K$_{2}$BeO$_{2}$ (P2$_{1}$/c) | rev-vdW-DF2 | computed smallest direct gap: 3.234 eV
AuSn$_{5}$Sb$_{4}$ (I4/mmm) | optB88-vdW | density of states within about 0.2 eV of the Fermi level: 0.544 states/eV per atom
rubidium hexabromotellurate (I4/m), Se$_\text{Br}$ (1-fold site), 1 out of 24 | DFT-HSE06 (remark: doubtful: it includes the strain energy of another functional's geometry) | substitution energy: 2.15 eV
CuNiO$_{2}$ (100) surface (C2/m), slab thickness = 12.1 Å | DFT-HSE06 (remark: doubtful: this k-mesh is coarse for a metal) | ionization potential: 5.92 eV